Calculated properties

crystal & space group & case & method & remark & result \\
\hline
monoclinic HfO2 & P21/c & Sr on Hf's site next to interstitial H, net spin 1 μB at charge -2 and 0 μB at charge -3 & DD-r²SCAN & one charge is never the lowest (negative U); the pair isn't bound at some charges & mass-weighted displacement ΔQ between the charge states (-2/-3) 4.85 amu^½ Å; largest displacement of an atom between the charge states (-2/-3) 0.63 Å \\
sapphire (Al₂O₃) & - & Si_{Al}-V_{O} pair, charge 0, spin 1/2, about C1 symmetry, nucleus: O with 3 Al at 1.81 to 1.90 Å, 2.2 Å from the atom with the most spin & HSE06 & this charge is never the stable one & principal ¹⁷O hyperfine value (smallest in size) -40.3 MHz; principal ¹⁷O hyperfine value (middle in size) -40.5 MHz; principal ¹⁷O hyperfine value (largest in size) -60.9 MHz; core-polarization part of the isotropic ¹⁷O hyperfine coupling 4.73 MHz \\
model native oxide of Cu: Cu₂O(100), bridging OH coverage 5.6 per nm² & - & reaction [C2H3O2]* + MoCl5 → Cl* + [C2H3O2]MoCl4* at a full inhibitor layer of acetic acid (bound by AcOH + OH* → C2H3O2* + H2O; 5.6 per nm²), less one molecule per cell,, 1.43 nm² supercell, gas pressure 10 Pa & transition-state theory on HSE06-D3(BJ)//r²SCAN+rVV10 & not checked against measurements; from a constrained structure, not a true saddle; in the adsorbed product the ligand only bridges to the surface; the constraint may raise the top; the product can fall back, so it assumes a further step that takes 1 s; with estimated vibrations & log10 of the net rate per site in s⁻¹, ignoring competing reactions (250 °C) 2.9; log10 of the net rate per site in s⁻¹, ignoring competing reactions (400 °C) 0.0; log10 of the net rate per site in s⁻¹, ignoring competing reactions (550 °C) -2.5 \\
amorphous TiO2 with 4.1 OH per nm² & - & reaction O-H* + TiCl4 → O-TiCl3* + HCl at a full inhibitor layer of aniline (bound by aniline + OH* → C6H6N* + H2O; 2.7 per nm²), less one molecule per cell,, 1.46 nm² cell & HSE06-D3(BJ)//r²SCAN+rVV10 & not checked against measurements; one patch of a glass that a learned potential made & transition-state energy (relative to the separated reactants) -1.17 eV; activation barrier (from the adsorbed state) 1.14 eV; shift of the transition-state energy by the inhibitor (inhibited less uninhibited surface, each at its best site) 0.13 eV; reaction energy (from the separated reactants to the adsorbed products) -1.44 eV; reaction energy (from the separated reactants to the separated products) -1.05 eV \\
amorphous Ga2O3 & - & O atom (neighbours Ga at 1.87 Å (which has 5 O), Ga at 1.88 Å (4 O), Ga at 1.94 Å (5 O); 2.79 Å from the defect) at an O vacancy holding one H (charge +1; as H on metal; the missing O was bonded to 3 Ga; nearest metals Ga at 1.8 Å, Ga at 2.0 Å, Ga at 2.3 Å, Ga at 3.1 Å and Ga at 3.2 Å) & LAK ΔSCF on r²SCAN geometries & not checked against measurements; a learned potential made the glass; without the cell's charged background, about 0.2 eV higher per unit of positive charge & core-level O 1s binding-energy shift (relative to its element's mean in the defect-free film) 0.53 eV \\
Si3Ge (P-4m2) with Al on 12.5% of the Ge sites (1.5×10²¹ cm⁻³) & - & ordered alloy, periodic array of neutral dopants, at the undoped r2SCAN lattice, no spin-orbit coupling & TASK on r²SCAN geometries & not checked against measurements & shift of the valence band edge on doping (aligned at the host's cores) 0.193 eV; spectral weight kept by the valence band edge 94 %; share of the valence band edge on Al 4.1 %; shift of the conduction band edge on doping (aligned at the host's cores) 0.139 eV; spectral weight kept by the conduction band edge 90 %; share of the conduction band edge on Al 2.1 % \\
L12 Ir₃Sc & - & structure optimized with r2SCAN & LAK + Boltzmann transport with a constant mean free path & the same calculation in r2SCAN missed its lab check & apparent carrier density from the size of the mean Hall coefficient at 295 K 11.4 ×10²² cm⁻³; Hall mobility at 295 K per nm of mean free path 0.868 cm²/(V s) \\
amorphous InGaZnO4 of low density (4.75 g/cm³) & - & In atom (with a share of the trapped electrons; neighbours O at 2.12, 2.14 and 2.19 Å; nearest metal Zn at 2.57 Å; 3.12 Å from the defect) at interstitial H (charge -1; as a hydroxyl; nearest metals Zn at 2.6 Å, In at 2.7 Å, Ga at 2.7 Å, Zn at 2.8 Å and Ga at 2.9 Å) & r²SCAN ΔSCF & not checked against measurements; a learned potential made the glass; metals trap two of the electrons, and in HSE06 such forms are almost never as stable as charge +1; includes a lasting rearrangement of the glass; without the cell's charged background, about 0.2 eV higher per unit of positive charge & core-level In 3d binding-energy shift (relative to its element's mean in the defect-free film) -0.33 eV \\
Ru(0001) (clean surface) & - & reaction SiMe3(NMe2) → C5H14NSi* + H* (by C-H scission; SiMe3(NMe2) = (dimethylamino)trimethylsilane), 1.01 nm² supercell, gas pressure 10 Pa & transition-state theory on optB88-vdW//r²SCAN+rVV10 & r2SCAN+rVV10 missed its lab check on sticking probabilities; assumes that the H is carried off & log10 of the net rate per site in s⁻¹, ignoring competing reactions (150 °C) 4.4; log10 of the net rate per site in s⁻¹, ignoring competing reactions (250 °C) 4.2; log10 of the net rate per site in s⁻¹, ignoring competing reactions (350 °C) 3.7; log10 of the net rate per site in s⁻¹, ignoring competing reactions (450 °C) 2.9 \\
amorphous In-Ga-Zn oxide (In:Ga:Zn = 2:2:1) & - & O atom (bonded to 2 In and 1 Ga at 1.88 to 2.18 Å), defect-free, quenched sample 1 & HSE06 on r²SCAN geometries & such values missed their lab check; a learned potential made the glass & quadrupole coupling C_Q of ¹⁷O 5.22 MHz \\
gaseous Hf(NH2)(OMe)3 & - & - & PBE0-D3(BJ) & - & dipole moment 0.33 D; HOMO energy -6.78 eV; computed HOMO-LUMO gap 6.45 eV; zero-point energy 388.9 kJ/mol; standard entropy at 298 K 527 J/(mol K); harmonic wavenumber of the strongest infrared band 1224 cm-1 \\
an adatom of F on free-standing monolayer PdS2 (pentagonal) & - & - & r²SCAN+rVV10 & not checked against measurements & binding energy of the free neutral atom to the sheet (positive if bound) 1.97 eV \\
4H-SiC & No. 186 & Kᵢ defect & DD-RSH-CAM & this charge state isn't settled & distance from the K atom to its nearest neighbour, C (charge -1) 2.13 Å \\
reaction in which solvent water hydrolyzes the Zr–N bond of a Zr(OH)₃-NH₂ cluster mimicking an oxidized zirconium nitride surface & - & pure-water hydrolysis, 3 explicit water molecules added & PBE0-D3(BJ)/SMD//B3LYP-D4 & this method missed its lab check; the change with temperature is unreliable; the metal has fewer neighbors than in many solids, so may react far more easily than its film; the metal may hold too few waters; ωB97M-V's barriers on metals are below measured ones & log10 of the Eyring rate per bond in s⁻¹ (80 °C, in pure water) 6.4; log10 of the Eyring rate per bond in s⁻¹ (160 °C, in pure water) 7.6 \\
gaseous HfMeF⁺ & - & doublet, cation of: fluoro(methyl)hafnium & ωB97X-D3(BJ) & - & zero-point energy 0.976 eV; lowest harmonic wavenumber 90 cm-1; highest harmonic wavenumber 3120 cm-1 \\
antipolar Pbca phase of Hf₀.₅Zr₀.₅O₂ with Ga substituted on 18.8% of the cation sites and 4.69% of the O sites vacant for charge compensation & - & stress-free, Hf₁₃Zr₁₃Ga₆O₆₁ SQS supercell, one configuration & r²SCAN+rVV10 & - & effective coordination number of O 3.3; mean bond length of O 2.094 Å \\
Σ17 (410)[001] symmetric tilt grain boundary in CsCl-type RuAl & - & - & r²SCAN & a lower structure may exist & shortest Al-Al distance 2.63 Å; shortest Al-Ru distance 2.47 Å; shortest Ru-Ru distance 2.66 Å \\
AlMe3 adsorbed on bare TiC(100) & - & not dissociated, surface concentration 0.82E14 cm-2 & vdW-DF2 & the same calculation in r2SCAN+rVV10 missed its lab check; counts from the monomer, though the vapour can be largely dimers & adsorption energy (negative if bound) -1.08 eV \\
diamond-cubic Ge & Fd-3m & interstitial H, net spin 0 μB at charge +1 and 1 μB at charge 0 & HISS & one charge is never the lowest (negative U); such values missed their lab check & relaxation energy (charge +1, from the geometry of charge 0) 0.06 eV; Huang Rhys factor (charge +1, from the geometry of charge 0) 3.2; effective phonon energy (charge +1, along the +1/0 configuration coordinate) 18 meV; relaxation energy (charge 0, from the geometry of charge +1) 0.05 eV; Huang Rhys factor (charge 0, from the geometry of charge +1) 3.0; effective phonon energy (charge 0, along the +1/0 configuration coordinate) 17 meV \\
gas-phase dissociative ionization e⁻ + SnMe(NH2)3 → SnMe(NH2)2 + NH2⁺ + 2 e⁻ & - & - & ωB97M-V//ωB97X-D3(BJ) & not checked against measurements & thermochemical threshold energy at 0 K 14.29 eV \\
low quartz (SiO₂) & - & C_{O}-Cuᵢ pair, charge -1, atom: O with 1 Si at 1.57 Å and 1 Cu at 1.79 Å, 1.8 Å from the defect & r²SCAN ΔSCF & such values missed their lab check & core-level O 1s binding-energy shift (relative to the perfect crystal) -3.03 eV; initial-state part of the O 1s shift (relative to the perfect crystal) -2.42 eV; final-state (screening) part of the O 1s shift (relative to the perfect crystal) -0.61 eV \\
AlN & - & Mg_{Al} defect, -1 charge state, 1 × 10²⁰ defects per cm³, excluding scattering by free carriers, isotropic average & HSE06 (partly with r²SCAN force constants) + T-matrix and Boltzmann transport & the same calculation in r2SCAN missed its lab check on dopants that give free carriers & lattice thermal conductivity at 300 K (with only the defect's mass change) 338 W/(m K) \\
non-crystalline Ga-Zn oxide of metal composition Ga:Zn = 5:1 & - & O atom (of a hydroxyl; neighbours Ga at 1.88 Å (which has 5 O), Zn at 2.20 Å (5 O); H at 0.964 Å; 0.96 Å from the defect) at interstitial H (charge -1; as a hydroxyl; nearest metals Ga at 2.6 Å, Zn at 2.7 Å, Ga at 3.1 Å, Ga at 3.2 Å and Ga at 3.3 Å) & LAK ΔSCF on r²SCAN geometries & a learned potential made the glass; metals trap two of the electrons, and in HSE06 such forms are almost never as stable as charge +1; includes a lasting rearrangement of the glass; without the cell's charged background, about 0.2 eV higher per unit of positive charge & core-level O 1s binding-energy shift (relative to its element's mean in the defect-free film) -0.06 eV \\
3-atom Bi cluster on the unpassivated (001) surface of β-Mo₂N-type tetragonal W₂N & - & most stable cluster geometry obtained, surface reaction not included & PBEsol & the same calculation in r2SCAN+rVV10 missed its lab check; the surface is metastable, as it has a lower form & binding energy per atom against isolated adatoms (positive if bound) -0.57 eV; binding energy per atom against free atoms (positive if bound) 4.24 eV \\